Relaxed structures from a DFT study of interstitial O at the perfect basal screw dislocation in AlN (P63mc)

They can include metastable forms and reference structures, such as a clean host or a free molecule. Learned potentials proposed many of the starting structures, and made any amorphous part.

The host after the guest has left (288 Al and 288 N atoms), relaxed in r2SCAN:
576
Lattice="16.2484 -14.9327 1.5532 16.1962 14.9327 -1.5536 0 0 12.4276" pbc="T T T"
N 22.712 7.175 -0.573
Al 10.13 7.76 -0.629
N 11.928 7.183 -0.451
Al 11.931 10.239 -0.507
Al 11.947 5.285 -0.378
Al 22.706 5.285 -0.4
Al 20.923 7.772 -0.408
N 15.53 9.664 -0.383
N 20.931 9.668 -0.426
Al 17.325 10.254 -0.355
N 17.328 7.179 -0.32
Al 15.533 7.768 -0.347
N 17.32 12.15 -0.311
Al 15.526 12.74 -0.322
N 15.545 4.688 -0.237
N 20.917 4.693 -0.241
Al 17.337 5.282 -0.214
N 11.929 2.191 -0.134
Al 15.531 2.79 -0.064
N 17.318 2.197 0.006
Al 20.839 2.795 0.013
Al 29.03 2.802 0.032
N 3.775 2.195 0.149
N 22.555 2.171 0.099
N 15.549 -0.295 0.163
Al 11.954 0.289 0.185
Al 17.336 0.296 0.168
N 17.347 -2.785 0.32
Al 15.555 -2.192 0.289
N 20.909 -0.322 0.272
N 11.959 -2.796 0.371
Al 20.936 -2.212 0.412
N 10.194 -0.311 0.368
Al 22.685 0.289 0.374
Al 10.172 -2.196 0.518
Al 7.446 2.781 0.498
N 10.163 -5.278 0.637
Al 22.75 -4.698 0.608
N 22.729 -2.805 0.588
N 7.445 4.678 0.561
Al 25.434 5.246 0.599
N 26.415 -0.371 0.836
N 26.378 -5.271 0.865
Al 26.385 -2.24 0.885
Al 9.228 5.269 0.941
N 9.216 7.168 0.911
Al 23.643 7.757 0.946
Al 6.532 -4.676 0.97
N 6.519 -2.777 0.976
N 28.178 -2.804 1.098
N 25.177 2.104 1.079
Al 12.836 7.771 1.111
N 12.833 9.666 1.065
Al 20.023 10.254 1.14
Al 4.728 -2.201 1.173
Al 28.155 0.292 1.216
N 9.178 2.186 1.246
N 12.853 4.689 1.207
N 23.646 4.707 1.157
N 14.63 7.18 1.208
N 20.026 7.182 1.173
Al 18.229 7.769 1.223
N 18.228 9.665 1.195
Al 14.628 10.253 1.166
N 14.623 12.149 1.217
N 31.775 -0.294 1.34
Al 6.48 0.318 1.294
Al 14.644 5.282 1.294
Al 20.038 5.287 1.316
Al 18.222 12.739 1.25
N 4.716 -0.305 1.352
Al 1.117 0.299 1.405
Al 12.842 2.793 1.407
N 18.245 4.689 1.356
N 14.628 2.197 1.502
Al 18.226 2.789 1.548
Al 23.523 2.823 1.541
N 14.633 -12.734 1.571
Al 18.245 -12.138 1.644
N 20.011 2.196 1.627
N 28.168 2.2 1.581
N 18.24 -0.297 1.745
Al 14.647 0.296 1.699
Al 4.685 2.8 1.746
N 12.879 -10.237 1.845
N 18.263 -10.24 1.8
Al 14.671 -9.648 1.795
N 12.868 -0.302 1.754
Al 20.029 0.295 1.797
Al 20.053 -9.648 1.9
N 14.663 -7.751 1.89
Al 18.258 -7.164 1.914
N 18.258 -5.269 1.923
Al 14.662 -4.676 1.917
N 14.658 -2.783 1.856
Al 12.863 -2.198 1.899
Al 18.248 -2.195 1.868
Al 9.22 0.273 1.913
N 6.437 2.17 1.914
N 20.051 -7.755 2.002
Al 12.872 -7.152 1.958
N 12.87 -5.265 1.994
Al 20.053 -4.685 1.999
N 20.04 -2.789 1.968
N 23.643 -0.309 1.985
N 9.234 -2.785 2.115
Al 23.654 -2.202 2.142
Al 26.488 2.935 2.059
N 26.425 4.808 2.101
Al 6.509 5.262 2.102
N 9.232 -7.772 2.165
Al 23.669 -7.18 2.215
N 23.671 -5.279 2.181
Al 9.247 -4.687 2.211
Al 25.407 0.348 2.213
Al 25.463 -4.681 2.4
N 25.448 -2.78 2.418
N 7.452 -5.271 2.501
Al 7.453 -2.193 2.515
N 10.163 4.681 2.545
Al 10.13 7.765 2.478
N 22.726 7.182 2.551
Al 11.916 10.268 2.597
N 3.818 -2.784 2.727
Al 29.078 -2.191 2.675
N 7.496 -0.296 2.709
Al 11.946 5.285 2.728
Al 22.747 5.294 2.743
N 11.926 7.182 2.655
Al 20.933 7.774 2.704
N 15.532 9.665 2.723
N 20.934 9.67 2.682
N 29.084 -0.297 2.765
Al 10.156 2.796 2.787
N 17.329 7.178 2.786
Al 15.534 7.77 2.759
Al 17.326 10.254 2.752
N 17.32 12.15 2.796
Al 15.526 12.74 2.786
N 2.022 -0.296 2.939
Al 3.806 0.305 2.949
Al 30.871 0.293 2.906
N 15.548 4.689 2.869
N 20.966 4.683 2.88
Al 17.341 5.281 2.893
N 11.928 2.19 2.972
Al 15.536 2.79 3.041
Al 15.563 -12.139 3.143
N 17.324 2.197 3.111
Al 29.129 2.808 3.144
N 17.347 -12.737 3.167
Al 20.969 2.781 3.151
N 15.574 -10.241 3.329
N 15.554 -0.294 3.269
Al 11.954 0.288 3.291
Al 17.341 0.298 3.275
N 3.778 2.195 3.255
N 22.805 2.206 3.261
Al 12.01 -9.596 3.44
Al 17.364 -9.647 3.36
Al 15.567 -7.158 3.445
N 17.35 -2.781 3.426
Al 15.557 -2.19 3.395
N 20.958 -0.291 3.381
N 20.962 -10.235 3.452
N 17.359 -7.752 3.456
N 11.979 -7.714 3.525
N 15.564 -5.264 3.468
Al 17.357 -4.677 3.47
N 11.96 -2.798 3.478
Al 20.953 -2.193 3.517
N 10.194 -0.312 3.474
Al 22.754 0.306 3.503
Al 20.962 -7.172 3.572
N 20.965 -5.273 3.563
Al 11.96 -4.691 3.561
Al 10.173 -2.198 3.624
Al 7.446 2.78 3.604
N 22.755 -7.771 3.743
Al 10.163 -7.186 3.709
N 10.164 -5.279 3.744
Al 22.758 -4.679 3.713
N 22.747 -2.779 3.693
N 7.445 4.676 3.666
Al 25.467 5.293 3.755
N 26.342 -0.186 3.948
N 26.377 -5.269 3.972
Al 26.354 -2.128 3.978
Al 9.227 5.269 4.046
N 9.215 7.167 4.016
Al 6.534 -4.675 4.076
N 6.52 -2.776 4.082
Al 23.648 7.775 4.066
N 28.145 -2.759 4.199
Al 12.834 7.776 4.211
N 12.829 9.674 4.162
Al 20.023 10.256 4.247
Al 4.729 -2.201 4.28
Al 28.161 0.315 4.31
N 12.853 4.688 4.312
N 23.708 4.697 4.32
N 14.628 7.182 4.312
N 20.026 7.178 4.275
Al 18.23 7.768 4.328
N 18.229 9.664 4.302
Al 14.626 10.255 4.27
N 14.618 12.15 4.321
Al 6.48 0.317 4.401
N 9.178 2.185 4.353
Al 14.643 5.284 4.398
Al 20.043 5.282 4.419
Al 18.222 12.739 4.357
N 4.716 -0.304 4.459
N 31.776 -0.297 4.45
Al 1.119 0.298 4.514
Al 12.842 2.793 4.512
N 18.251 4.687 4.459
N 14.628 2.197 4.604
Al 18.244 2.787 4.641
N 14.694 -12.741 4.681
N 20.039 2.195 4.712
N 28.255 2.197 4.673
Al 26.521 2.905 4.685
Al 18.248 -12.139 4.75
N 18.252 -0.295 4.847
Al 14.648 0.296 4.804
N 18.265 -10.239 4.905
Al 14.693 -9.638 4.906
N 12.869 -0.302 4.86
Al 20.044 0.297 4.902
Al 4.685 2.799 4.853
Al 23.714 2.799 4.888
N 12.908 -10.227 4.954
Al 20.054 -9.647 5.005
N 14.674 -7.744 5
Al 18.26 -7.162 5.019
N 18.26 -5.267 5.028
Al 14.667 -4.672 5.024
N 14.66 -2.78 4.962
Al 12.864 -2.199 5.005
Al 18.254 -2.194 4.972
Al 9.22 0.272 5.019
N 6.437 2.17 5.021
N 20.053 -7.754 5.105
Al 12.885 -7.138 5.072
N 12.875 -5.254 5.107
Al 20.056 -4.683 5.101
N 20.046 -2.786 5.065
N 23.667 -0.271 5.126
N 9.236 -2.783 5.222
N 26.464 4.752 5.229
Al 6.509 5.261 5.207
N 9.238 -7.74 5.295
Al 23.671 -7.175 5.319
N 23.676 -5.271 5.285
Al 9.251 -4.684 5.317
Al 23.657 -2.175 5.255
Al 25.465 -4.66 5.496
N 25.455 -2.747 5.516
N 7.453 -5.258 5.613
Al 7.453 -2.193 5.622
Al 25.442 0.331 5.56
Al 10.129 7.765 5.579
N 10.162 4.681 5.651
N 22.718 7.182 5.658
Al 11.921 10.257 5.704
N 3.818 -2.783 5.834
Al 29.071 -2.187 5.779
N 7.496 -0.296 5.817
Al 11.945 5.286 5.832
N 11.926 7.184 5.758
Al 20.927 7.773 5.809
N 15.53 9.666 5.828
N 20.932 9.67 5.789
N 29.076 -0.297 5.869
Al 10.156 2.796 5.893
Al 22.732 5.293 5.854
N 17.327 7.178 5.889
Al 15.532 7.77 5.864
Al 17.325 10.254 5.857
N 17.319 12.15 5.902
Al 15.524 12.739 5.891
N 2.022 -0.297 6.048
Al 30.866 0.293 6.012
N 25.377 2.215 5.953
N 15.546 4.689 5.972
N 20.947 4.692 5.989
Al 17.339 5.281 5.993
Al 3.806 0.305 6.057
N 11.928 2.19 6.077
Al 15.536 2.79 6.141
N 17.326 2.197 6.203
Al 29.124 2.811 6.244
N 17.36 -12.739 6.28
Al 15.583 -12.14 6.263
Al 20.922 2.79 6.265
N 15.586 -10.241 6.441
N 15.554 -0.293 6.374
Al 11.954 0.288 6.397
Al 17.342 0.297 6.376
N 3.779 2.195 6.365
N 22.677 2.19 6.412
Al 17.372 -9.646 6.469
N 17.351 -2.783 6.528
Al 15.558 -2.19 6.502
N 20.936 -0.311 6.493
N 20.961 -10.235 6.559
Al 12.027 -9.6 6.557
N 17.363 -7.752 6.563
N 11.983 -7.715 6.633
Al 15.572 -7.155 6.556
N 15.566 -5.263 6.577
Al 17.359 -4.677 6.575
N 11.962 -2.793 6.587
Al 20.947 -2.205 6.625
N 10.194 -0.311 6.581
Al 22.715 0.306 6.622
Al 20.962 -7.173 6.677
N 20.964 -5.275 6.668
Al 11.965 -4.684 6.673
Al 10.174 -2.197 6.731
Al 7.445 2.781 6.711
N 22.755 -7.772 6.845
Al 10.174 -7.162 6.824
Al 22.757 -4.684 6.815
N 22.744 -2.784 6.792
N 7.444 4.677 6.773
Al 25.446 5.305 6.828
N 10.17 -5.265 6.857
N 26.376 -5.266 7.071
Al 26.369 -2.177 7.108
N 26.379 -0.276 7.132
N 9.216 7.168 7.121
Al 6.531 -4.669 7.185
N 6.519 -2.772 7.19
Al 9.228 5.268 7.152
Al 23.64 7.778 7.17
N 28.16 -2.778 7.311
Al 12.835 7.77 7.318
N 12.833 9.665 7.269
Al 4.727 -2.199 7.387
Al 28.163 0.291 7.425
N 12.852 4.688 7.417
N 23.695 4.671 7.411
N 14.629 7.18 7.418
N 20.018 7.183 7.382
Al 18.224 7.77 7.434
N 18.226 9.666 7.408
Al 14.627 10.253 7.377
Al 20.021 10.255 7.354
N 14.622 12.149 7.429
Al 6.48 0.318 7.508
N 9.178 2.186 7.46
Al 14.642 5.282 7.503
Al 20.025 5.288 7.523
Al 18.221 12.739 7.464
N 4.716 -0.303 7.567
N 31.772 -0.298 7.557
Al 1.116 0.297 7.621
Al 12.841 2.793 7.616
N 18.236 4.689 7.565
N 14.627 2.197 7.707
N 28.165 2.191 7.719
Al 18.215 2.789 7.748
Al 26.409 2.829 7.676
N 14.693 -12.742 7.793
N 19.99 2.187 7.816
Al 18.251 -12.139 7.863
Al 14.648 0.295 7.909
N 18.266 -10.24 8.016
Al 14.701 -9.639 8.017
N 12.868 -0.301 7.967
N 18.234 -0.303 7.954
Al 20.02 0.29 8.006
Al 4.684 2.799 7.963
Al 23.658 2.751 7.965
N 12.924 -10.232 8.066
Al 20.055 -9.648 8.113
N 14.676 -7.744 8.108
Al 18.26 -7.165 8.128
N 18.256 -5.271 8.135
Al 14.666 -4.675 8.133
N 14.66 -2.782 8.069
Al 12.865 -2.196 8.113
Al 18.247 -2.199 8.079
Al 9.22 0.273 8.126
N 6.437 2.171 8.129
N 20.053 -7.756 8.212
Al 12.884 -7.147 8.186
N 12.875 -5.261 8.218
Al 20.052 -4.692 8.207
N 20.037 -2.798 8.17
N 23.658 -0.299 8.227
N 9.235 -2.78 8.331
N 26.426 4.676 8.265
Al 6.508 5.259 8.315
N 9.233 -7.738 8.395
Al 23.668 -7.185 8.423
N 23.669 -5.285 8.388
Al 9.249 -4.68 8.427
Al 23.651 -2.201 8.358
Al 25.459 -4.688 8.603
N 25.444 -2.788 8.626
N 7.451 -5.257 8.719
Al 7.452 -2.191 8.73
Al 25.431 0.287 8.68
Al 10.13 7.758 8.688
N 10.162 4.681 8.759
N 22.713 7.172 8.757
Al 11.927 10.244 8.813
N 3.817 -2.783 8.941
Al 29.076 -2.194 8.889
N 7.496 -0.294 8.925
Al 11.946 5.283 8.94
Al 22.715 5.278 8.94
N 11.928 7.18 8.866
Al 20.923 7.773 8.915
N 15.53 9.664 8.935
N 20.932 9.67 8.895
N 29.079 -0.297 8.982
N 25.347 2.177 9.029
Al 10.156 2.796 9
N 17.324 7.18 8.997
Al 15.53 7.769 8.971
Al 17.324 10.255 8.965
N 17.319 12.15 9.009
Al 15.525 12.741 8.999
Al 30.864 0.293 9.12
N 15.539 4.688 9.079
N 20.929 4.685 9.088
Al 17.329 5.283 9.1
N 2.02 -0.297 9.154
Al 3.804 0.305 9.164
N 11.929 2.192 9.185
Al 15.524 2.79 9.249
N 17.306 2.194 9.311
Al 29.065 2.792 9.329
N 17.354 -12.739 9.39
Al 15.573 -12.141 9.373
Al 20.882 2.781 9.354
N 15.547 -0.297 9.482
Al 11.955 0.289 9.504
Al 17.332 0.294 9.484
N 22.623 2.15 9.479
N 3.775 2.195 9.473
N 15.584 -10.243 9.554
Al 11.994 -9.636 9.644
Al 17.37 -9.648 9.58
N 17.347 -2.787 9.637
Al 15.555 -2.193 9.61
N 20.911 -0.328 9.594
N 20.961 -10.236 9.668
N 17.361 -7.754 9.672
N 11.966 -7.741 9.737
Al 15.569 -7.16 9.666
N 15.564 -5.267 9.686
Al 17.357 -4.681 9.684
N 11.96 -2.795 9.694
Al 20.934 -2.219 9.729
N 10.195 -0.309 9.689
Al 22.689 0.267 9.714
Al 20.958 -7.179 9.785
N 20.956 -5.284 9.776
Al 11.962 -4.686 9.78
Al 10.174 -2.195 9.839
Al 7.446 2.781 9.819
Al 10.166 -7.169 9.929
Al 22.749 -4.703 9.917
N 22.728 -2.811 9.889
N 7.445 4.678 9.882
Al 25.421 5.258 9.911
N 22.754 -7.774 9.954
N 10.166 -5.272 9.964
N 26.378 -5.274 10.181
Al 26.373 -2.227 10.203
N 26.387 -0.338 10.209
N 9.215 7.168 10.231
Al 6.53 -4.67 10.292
N 6.519 -2.773 10.298
Al 9.228 5.268 10.261
Al 23.639 7.766 10.268
N 28.169 -2.793 10.42
Al 12.837 7.765 10.427
N 12.836 9.658 10.378
Al 4.726 -2.2 10.494
Al 28.155 0.269 10.541
N 23.663 4.646 10.492
N 12.852 4.689 10.527
N 14.632 7.178 10.528
N 20.015 7.183 10.487
Al 18.222 7.771 10.542
N 18.225 9.666 10.515
Al 14.629 10.251 10.485
Al 20.021 10.255 10.461
N 14.625 12.147 10.536
Al 6.48 0.318 10.615
N 9.179 2.187 10.567
Al 14.643 5.281 10.614
Al 20.015 5.289 10.625
Al 18.221 12.739 10.571
N 4.716 -0.304 10.673
N 31.771 -0.294 10.664
Al 1.114 0.298 10.727
Al 12.841 2.794 10.727
N 18.226 4.689 10.67
N 14.627 2.198 10.82
N 28.139 2.169 10.834
Al 26.387 2.79 10.777
N 14.652 -12.741 10.889
N 19.959 2.183 10.912
Al 18.195 2.789 10.851
Al 18.245 -12.14 10.972
Al 14.647 0.296 11.019
Al 23.573 2.721 10.992
N 18.264 -10.241 11.125
Al 14.675 -9.65 11.12
N 12.867 -0.301 11.075
N 18.225 -0.306 11.062
Al 20.01 0.286 11.111
Al 4.685 2.799 11.069
N 12.889 -10.249 11.166
Al 20.053 -9.649 11.223
N 14.664 -7.753 11.213
Al 18.258 -7.166 11.237
N 18.255 -5.272 11.244
Al 14.661 -4.68 11.24
N 14.657 -2.785 11.177
Al 12.864 -2.196 11.22
Al 18.243 -2.201 11.187
Al 9.22 0.273 11.233
N 6.437 2.171 11.236
N 20.051 -7.757 11.322
Al 12.87 -7.163 11.289
N 12.869 -5.272 11.323
Al 20.05 -4.694 11.317
N 20.035 -2.801 11.282
N 23.61 -0.363 11.317
N 9.234 -2.781 11.437
N 26.392 4.624 11.371
Al 6.509 5.26 11.424
N 9.231 -7.774 11.493
Al 23.666 -7.185 11.533
N 23.665 -5.285 11.498
Al 9.246 -4.68 11.532
Al 23.626 -2.244 11.461
Al 25.457 -4.696 11.714
N 25.437 -2.796 11.733
Al 25.402 0.132 11.713
N 7.453 -5.266 11.821
Al 7.452 -2.191 11.837
N 25.192 1.99 11.933
N 10.163 4.682 11.867
N 3.817 -2.784 12.048
Al 29.08 -2.197 12
N 7.496 -0.295 12.031
N 29.085 -0.298 12.092
Al 10.156 2.797 12.108
Al 30.863 0.299 12.228
N 2.021 -0.296 12.259
Al 3.805 0.305 12.27
N 17.337 -12.737 12.494
Al 15.548 -12.142 12.475
N 15.571 -10.245 12.655
Al 17.361 -9.65 12.684
N 20.962 -10.236 12.775
Al 11.967 -9.653 12.753
N 11.953 -7.755 12.844
N 17.357 -7.755 12.779
Al 15.565 -7.162 12.769
N 15.563 -5.268 12.791
Al 17.356 -4.68 12.792
Al 20.959 -7.177 12.894
N 20.957 -5.281 12.886
Al 11.959 -4.687 12.882
Al 10.156 -7.177 13.03
N 22.754 -7.772 13.064
